Computed values

Calculations on SrEuVO2Br2 (space group I4mm) with r2SCAN+U yield a net magnetization of 0.59 T.
Calculations on Er$_2$SiO$_4$Se (space group Pbcm) with DFT (r2SCAN) (remark: 4f levels left out) yield a theoretical direct band gap of 3.22 eV.
Calculations on C$_{28}$H$_{29}$ClCuN$_3$O$_4$ (space group P1) with r2SCAN+rVV10 yield an avg. Bader charge (N) of -1.25 e, an avg. Bader charge (H) of 0.06 e, an avg. Bader charge (Cu) of 0.74 e, an avg. Bader charge (C) of 0.08 e, an avg. Bader charge (O) of -1.06 e and an avg. Bader charge (Cl) of 3.29 e.
With DFT (r2SCAN), we obtain for CaPdAl11 (space group C2/m) an optical dielectric constant (real part, 633 nm) of -26 and an imaginary part of the dielectric function at 633 nm of 30.
Calculations on SnZn$_2$Rh$_4$Co (space group P4/mmm) with DFT (r2SCAN) yield an absorptive part ε$_2$ of the interband dielectric function averaged from 800 to 2500 nm of 31.
Calculations on Rb3Dy2TmS6 (space group C2/m) with r2SCAN+rVV10 yield an electron effective mass along a of 0.48 m0, an effective electron mass in the b direction of 0.48 m0 and an effective mass of electrons along the ab-plane normal of 0.66 m0.
Calculations on AuAg (space group Pmmn) with DFT (r2SCAN) yield a small-sphere absorption in water over the 400–700 nm range of 36 μm²/μm³ and a small-sphere absorption in water over the 700–1350 nm range of 1.2 μm²/μm³.
With r2SCAN+U, we obtain for ScAu$_2$FeO$_6$ (space group C2/c) a conduction-band effective mass of 1.00 m0.
With DFT (r2SCAN), we obtain for CuDyAs$_2$ (space group P4/nmm) a worst-axis resistivity scaling figure of merit ρ$_0$ × λ of 289 ×10⁻¹⁶ Ω m².
Calculations on Tm2H4S (space group R-3m) with DFT (r2SCAN) (remark: 4f levels left out) yield a theoretical band-gap energy of 1.46 eV.
Calculations on Ga$_2$AuTi$_3$ (space group P4/mmm) with DFT (r2SCAN) yield a Ti 3d electron count per atom (filled states) of 3.0, a normalized first moment of the occupied Ti 3d projected density of states about E$_F$ of -1.53 eV, an Au 5d electron count per atom (filled states) of 9.6, a normalized first moment of the occupied Au 5d projected density of states about E$_F$ of -5.31 eV, a Ga 4s electron count per atom (filled states) of 1.1 and a normalized first moment of the occupied Ga 4s projected density of states about E$_F$ of -6.95 eV.
Calculations on Mo$_3$TaZr$_2$ (space group R-3m) with DFT (r2SCAN) yield a formation energy per atom of -0.13 eV per atom.
Calculations on SnLa$_3$O (space group Imm2) with r2SCAN+rVV10 yield an elastic stiffness constant C$_{11}$ of 93.6 GPa, an elastic stiffness constant C$_{12}$ of 49.6 GPa, an elastic stiffness constant C$_{13}$ of 54.3 GPa, an elastic stiffness constant C$_{22}$ of 96.6 GPa, an elastic stiffness constant C$_{23}$ of 25.9 GPa and an elastic stiffness constant C$_{33}$ of 71.9 GPa.
With DFT (r2SCAN), we obtain for Cr4Zn2CN (space group P-3m1) a modulus of rigidity of 104 GPa, a Young's modulus (Y) of 248 GPa, a Poisson's ratio of 0.20, a mass density of 6.58 g/cm³, a B of 136 GPa and a universal anisotropic index of 0.03.
Calculations on WPtAu (space group P4/nmm) with DFT (r2SCAN) yield an ε$_2$^inter(0.5 eV) of 45, an ε$_2$^inter(0.75 eV) of 51, an ε$_2$^inter(1 eV) of 41, an ε$_2$^inter(1.25 eV) of 47, an ε$_2$^inter(1.5 eV) of 44 and an ε$_2$^inter(2 eV) of 29.
With r2SCAN+U+rVV10, we obtain for VI$_2$Br (space group Amm2) a conduction-band effective mass of 9.30 m0.